{"compound": "La3O6Y", "space_group": "No. 156", "system": "(0001) in-plane biaxial strain of +1%", "method": "GGA-PBE", "mean atomic volume [Å³/atom]": 16.1}
{"compound": "SiSn", "space_group": "No. 166", "method": "LDA", "mean atomic volume [Å³/atom]": 26.3}
{"compound": "Al3AsGaSb3", "space_group": "No. 8", "method": "GGA-PBEsol", "shortest center-to-vertex distance in the Al coordination polyhedron [Å]": 2.474, "longest Al bond length in the first coordination shell [Å]": 2.706}
{"compound": "BiGeSbTe4", "system": "ultrathin sheet, strained -0.5% along both in-plane axes", "method": "GGA-PBEsol", "remark": "doubtful", "E_vac − E_VBM [eV]": 5.09}
{"compound": "HINa2O", "space_group": "No. 62", "method": "GGA-PBEsol", "bulk elastic modulus [GPa]": 12}
{"compound": "hexagonal SZn", "system": "wurtzite starting geometry", "method": "GGA-PBEsol", "energy relative to the P63mc (form 1) phase [meV per atom]": 1.98}
{"compound": "CaO2Zn", "space_group": "No. 12", "method": "LDA", "mean atomic volume [Å³/atom]": 11.4}
{"compound": "Al2NbO8Ta", "space_group": "No. 8", "system": "(001) in-plane biaxial strain of -1.5%", "method": "HSE06@PBE", "theoretical band gap Eg [eV]": 5.65}
{"compound": "MnVC2", "space_group": "P-6m2", "system": "-1% uniaxial strain along [0001]", "method": "GGA-PBEsol", "D(E) averaged from about 0.2 eV below to about 0.2 eV above EF [states/eV per atom]": 0.372, "mean Fermi velocity ⟨vF⟩ [10⁵ m/s]": 2.363, "elastic strain energy [meV per atom]": 1.846, "uniaxial stress (tension positive) [GPa]": -6.918}
{"compound": "CSi", "space_group": "No. 194", "system": "uniaxial strain ε = +1% along [11-20]", "method": "GGA-PBE", "D(E) averaged from about 0.2 eV below to about 0.2 eV above EF [states/eV per atom]": 0.112, "elastic strain energy [meV per atom]": 1.353, "uniaxial stress (tension positive) [GPa]": 5.208}
{"compound": "HfS5Se5Zr4", "space_group": "No. 156", "method": "r²SCAN", "remark": "doubtful: it includes the strain energy of another functional's geometry", "enthalpy of formation [eV atom⁻¹]": -1.67}
{"compound": "PbPt6Sb", "space_group": "No. 123", "system": "+1.5% strain along the [110] axis, no transverse cell relaxation", "method": "GGA-PBE", "D(E) averaged from about 0.2 eV below to about 0.2 eV above EF [states/eV per atom]": 0.541, "elastic strain energy [meV per atom]": 2.388, "uniaxial stress (tension positive) [GPa]": 2.866}
{"compound": "Cu2O4Si", "space_group": "No. 141", "method": "GGA-PBEsol", "degree of spin polarisation around EF [%]": -5.34, "largest on-site spin moment [Bohr magnetons]": 0.582}
{"compound": "NiPd", "space_group": "P-3m1", "method": "GGA-PBE", "D(E) averaged from about 0.2 eV below to about 0.2 eV above EF [states/eV per atom]": 1.922, "mean Fermi velocity ⟨vF⟩ [10⁵ m/s]": 2.073, "degree of spin polarisation around EF [%]": -74.39, "largest on-site spin moment [Bohr magnetons]": 0.829}
{"compound": "InS4SnTa2", "space_group": "No. 187", "method": "GGA-PBEsol", "mean atomic volume [Å³/atom]": 20.4}
{"compound": "CrMnAl24", "space_group": "C2/m", "method": "GGA-PBE", "largest on-site spin moment [Bohr magnetons]": 0.000}
{"compound": "Cd5SSe5Zn", "space_group": "No. 6", "method": "Stillinger-Weber (force field)", "wavenumber of the lowest-lying optical phonon at the Brillouin zone centre (negative if imaginary) [cm-1]": 62.20}
{"compound": "cubic AlP", "method": "GGA-PBEsol", "mean atomic volume [Å³/atom]": 20.5}
{"compound": "InBiSTe2", "system": "sheet", "method": "LDA", "remark": "doubtful: it includes the strain energy of another functional's geometry", "enthalpy of formation [eV atom⁻¹]": -0.20}
{"compound": "A15 GeNb3", "system": "(110) in-plane biaxial strain of -2%", "method": "RPBE", "theoretical band gap Eg [eV]": 0.00, "experimental value": "unstrained GeNb3 (A15, Pm-3n): band gap 0 eV (a metal, no gap)"}
{"compound": "NbO4Ti", "space_group": "No. 51", "system": "uniaxial strain ε = -0.75% along [010]", "method": "r²SCAN", "remark": "doubtful: the average over energy may be far from the value at the Fermi level itself, and can even change the other way", "D(E) averaged from about 0.4 eV below to about 0.4 eV above EF [states/eV per atom]": 0.599}
{"compound": "GeO4Si", "space_group": "No. 216", "method": "GGA-PBE", "density [g/cm3]": 2.369, "avg. NN distance rNN [Å]": 1.636, "length of lattice vector a [Å]": 7.730, "Ge-site bond length averaged over the 4 nearest neighbours [Å]": 1.730}
{"compound": "VPtTe4", "space_group": "P2/m", "system": "-2% biaxial strain in the (001) plane", "method": "LDA", "D(E) averaged from about 0.2 eV below to about 0.2 eV above EF [states/eV per atom]": 0.610, "degree of spin polarisation around EF [%]": 46.43, "largest on-site spin moment [Bohr magnetons]": 1.569}
{"compound": "InAlN2", "space_group": "P3m1", "system": "+2% uniaxial strain along [0001]", "method": "GGA-PBE", "remark": "doubtful", "average high-frequency dielectric constant": 6.972}
{"compound": "CsO6W2", "space_group": "No. 227", "system": "(001) in-plane biaxial strain of +2%", "method": "LDA", "remark": "doubtful: the average over energy may be far from the value at the Fermi level itself, and can even change the other way", "D(E) averaged from about 0.4 eV below to about 0.4 eV above EF [states/eV per atom]": 0.502}
{"compound": "Si6Ta2Ti", "space_group": "No. 21", "system": "-3% strain along the [010] axis, no transverse cell relaxation", "method": "r²SCAN", "D(E) averaged from about 0.2 eV below to about 0.2 eV above EF [states/eV per atom]": 0.213, "elastic strain energy [meV per atom]": 16.77, "uniaxial stress (tension positive) [GPa]": -13.04}
{"compound": "MnPtAs", "space_group": "F-43m", "system": "spins ferromagnetic", "method": "GGA-PBE", "D(E) averaged from about 0.4 eV below to about 0.4 eV above EF [states/eV per atom]": 0.302, "degree of spin polarisation around EF [%]": 79.53, "largest on-site spin moment [Bohr magnetons]": 3.705}
{"compound": "RbAgCl2", "space_group": "P-3m1", "method": "r²SCAN", "enthalpy of formation [eV atom⁻¹]": -1.35}
{"compound": "AsMgPSi", "space_group": "No. 160", "system": "(0001) in-plane biaxial strain of +3%", "method": "AM05", "D(E) averaged from about 0.2 eV below to about 0.2 eV above EF [states/eV per atom]": 0.325, "mean Fermi velocity ⟨vF⟩ [10⁵ m/s]": 2.935}
{"compound": "O4SiTi", "space_group": "No. 164", "method": "HSE", "theoretical band gap Eg [eV]": 4.81}
{"compound": "Nb2S8TiV", "space_group": "No. 8", "system": "(001) in-plane biaxial strain of +3%", "method": "GGA-PBEsol", "mean atomic volume [Å³/atom]": 21.6}
{"compound": "BaSb2", "space_group": "No. 12", "method": "r²SCAN", "D(E) averaged from about 0.2 eV below to about 0.2 eV above EF [states/eV per atom]": 0.434, "mean Fermi velocity ⟨vF⟩ [10⁵ m/s]": 4.986}